Y2Au6Al (P-3m1, trigonal) by DFT-r2SCAN → L* (CIELAB colour) 90, a* (CIELAB colour) -5, b* (CIELAB color) 12, C*_ab 13